Calculated properties

## Hg2Mo2O7 (space group P-1)
r²SCAN results
formation enthalpy: -1.64 eV per atom

## Ba3ZnO4 (space group R-3c)
r²SCAN results
theoretical minimum direct energy gap: 2.56 eV

## Zn4Te3Se (space group P-43m)
r2SCAN+rVV10 results
G-modulus: 26 GPa
Young's modulus: 68 GPa

## M'-type GdTaO4
r²SCAN results
crystallographic density D_x: 8.81 g cm⁻³
energy relative to the most stable decomposition products: -63 meV atom⁻¹
cohesion energy: 7.40 eV per atom

## Ba6Ti7Ta9O42 (space group Cm)
r²SCAN results
crystallographic density D_x: 6.81 g cm⁻³
energy relative to the most stable decomposition products: -2 meV atom⁻¹
cohesion energy: 7.00 eV per atom
density of states at the Fermi energy: 0.08 per eV per atom

## BiGa2Al(BO3)4 (space group C2)
r²SCAN results
G-modulus: 78 GPa
Young's modulus: 207 GPa

## ordered Hg0.5Cd0.5O (space group C2/m)
Boltzmann equation in r2SCAN+rVV10 results
r2SCAN Boltzmann-transport lattice thermal conductivity anisotropy (highest/lowest direction) at 300 K: 2.26
r2SCAN BTE phonon thermal conductivity κ_ph in the direction of poorest heat conduction at 300 K: 5.59 W m-1 K-1
average frequency-normalised phonon broadening at 300 K from r2SCAN including dispersion interactions: 2.5 %
r2SCAN BTE lattice thermal conductivity at 300 K, averaged over x, y and z: 8.95 W m-1 K-1

## YTiNbO6 (space group P2_1/c)
HSE06 results
net magnetic moment μ: 0.00 Bohr magnetons per atom